Calculated properties

With RPBE, we obtain for SiH2 on clean C54-TiSi2(001) (molecular adsorption, coverage 0.64 nm⁻²) (remark: the thin slab distorts; the surface is metastable, as it has a lower form) a minimum Si-Ti distance between adsorbate Si and surface Ti of 2.67 Å.